Formula	Space group	System	Method	Remark	Result
α-OSn	-	hydrogen interstitial defect neighboring fluorine on the oxygen site (H<sub>i</sub>–F<sub>O</sub>), net charge 0 e	r2SCAN meta-GGA	-	Bader charge of Sn (mean over 2 atoms 2.3 Å from the defect's centre) 1.21 e; Bader charge of Sn (mean over 2 atoms 2.5 Å from the defect's centre) 1.37 e; Bader charge of O (mean over 2 atoms 2.5 Å from the defect's centre) -1.31 e; Bader charge of O (mean over 2 atoms 2.6 Å from the defect's centre) -1.31 e; Bader charge of O (one atom 3.8 Å from the defect's centre) -1.31 e; Bader charge of Sn (mean over 2 atoms 4.2 Å from the defect's centre) 1.33 e
N<sub>3</sub>Nb<sub>4</sub>	No. 139	tin diffusion via vacancies, Nb-site substitutional–vacancy pair, vacancy also on the Nb site	r2SCAN meta-GGA	-	Bader charge of Sn (in the lowest state) 0.24 e; magnetic moment of Sn (in the lowest state) 0 μB; relaxation volume (in the lowest state) 0.6 Å³; shortest Sn-N distance (in the lowest state) 2.22 Å
B<sub>2</sub>Zr	No. 191	tin diffusion via vacancies, Zr-site substitutional–vacancy pair, vacancy also on the Zr site	r2SCAN meta-GGA	-	Bader charge of Sn (at the transition state) 0.65 e; magnetic moment of Sn (at the transition state) 0 μB; relaxation volume (at the transition state) 5.1 Å³; shortest Sn-B distance (at the transition state) 2.41 Å; shortest Sn-Zr distance (at the transition state) 2.68 Å
Si(100)-(2×1), with one F on each dimer atom	-	Sn atom (bonded to 4 N) of intact adsorbed Sn(NMe2)4, coverage 0.85 per nm²	r2SCAN on r2SCAN+rVV10 geometries	at best metastable, as a reacted form is lower; less sure, as electrons probably drifted into a level that the hole pulls down	Bader charge of Sn (with the core hole, counting its charge) 2.24 e; adsorbate's gain of Bader electrons with the core hole (which overstates the charge transfer) 0.16
RhSi	No. 62	tin diffusion via vacancies, Si sublattice, paired with V_Si, lattice parameters b < a < c	r2SCAN meta-GGA	-	Bader charge of Sn (in the lowest state) 0.74 e; magnetic moment of Sn (in the lowest state) 0 μB; relaxation volume (in the lowest state) 4.9 Å³; shortest Sn-Rh distance (in the lowest state) 2.54 Å; shortest Sn-Si distance (in the lowest state) 2.70 Å
CuAu-I ordered As<sub>2</sub>GaIn	No. 115	hydrogen interstitial defect neighboring tin on the indium site (H<sub>i</sub>–Sn<sub>In</sub>), In and Ga in alternate (001) planes (the real alloy is mostly random), charge 0, atom: Sn with 1 H at 1.83 Å and 4 As at 2.61 to 2.88 Å, part of the defect	r2SCAN meta-GGA	-	Bader charge of Sn (ground state) 0.97 e
B<sub>2</sub>Hf	No. 191	tin diffusion via vacancies, Hf-site substitutional–vacancy pair, vacancy also on the Hf site	r2SCAN meta-GGA	-	Bader charge of Sn (in the lowest state) 1.16 e; magnetic moment of Sn (in the lowest state) 0 μB; relaxation volume (in the lowest state) -0.1 Å³; shortest Sn-B distance (in the lowest state) 2.41 Å; shortest Sn-Hf distance (in the lowest state) 2.97 Å